DFT results

orthorhombic ScIrGe [Pnma, No. 62] (r2SCAN structure, axes b < a < c) was studied in r2SCAN + spin-orbit coupling + Boltzmann transport with a constant relaxation time (remark: the same calculation in r2SCAN missed its lab check on Hall coefficients for a constant mean free path; the mean Hall coefficient's sign depends on the scattering that is assumed), where its ordinary low-field Hall coefficient RH for B ∥ a at 295 K (negative for electrons) equals 25.1 ×10⁻¹⁰ m³/C, its initial slope dρ_H/dB of the ordinary Hall resistivity for B ∥ b at 295 K (negative if electron-like) equals 6.50 ×10⁻¹⁰ m³/C, its ordinary weak-field Hall coefficient at 295 K with the field along the c axis (negative for electron-like carriers) equals -7.53 ×10⁻¹⁰ m³/C and its ordinary ⟨RH⟩ (295 K, B → 0, orientation average) equals 8.01 ×10⁻¹⁰ m³/C. A titanium-on-indium substitution (TiIn) in InSb-I was studied in r2SCAN+rVV10 with HSE06 band edges (remark: this method missed its lab check), where its most positive stable charge state equals 1 e and its lowest stable defect charge state equals 0.00 e.